Computed values

We ran ωB97M-V/SMD//B3LYP-D4 with no outer waters on [Ge(C2H4NO2)(OH)3] in aqueous solution (trigonal bipyramidal, singlet, ligand bound by 1 O on N and 1 carbonyl O, protonated at amide N; ligand, in any protonation state: acetohydroxamate) and found that its Wiberg bond order from Ge to the ligand's O on N is 0.59, its Wiberg bond order from Ge to the ligand's carbonyl O is 0.37, its minimum Ge–OH Wiberg bond order is 0.69 and its max. WBI(Ge–OH) is 0.75.